DFT results

crystal, symmetry, functional, formation energy per O atom by the RPA [eV]
monoclinic TaMgLaSrO6, Pc, derived from the RPA on formation and cohesion (on r2SCAN's orbitals), -5.65
orthorhombic VCdNaO4, Cmcm, derived from the RPA on formation and cohesion (on r2SCAN's orbitals), -3.67
trigonal ZnBaO2, P3121, derived from the RPA on formation and cohesion (on r2SCAN's orbitals), -4.64
tetragonal HfBa2O4, I4/mmm, derived from the RPA on formation and cohesion (on r2SCAN's orbitals), -6.03
zircon-type HfSiO4, -, derived from the RPA on formation and cohesion (on r2SCAN's orbitals), -5.17
MgGeO3 ilmenite, -, derived from the RPA on formation and cohesion (on r2SCAN's orbitals), -4.03
cubic Ta4Ba3O12, Im-3m, derived from the RPA on formation and cohesion (on r2SCAN's orbitals), -4.99
tetragonal ordered Hf0.25Zr0.75O2, I-42m, derived from the RPA on formation and cohesion (on r2SCAN's orbitals), -5.53
tetragonal Ta2AgLaO7, I-4m2, derived from the RPA on formation and cohesion (on r2SCAN's orbitals), -4.43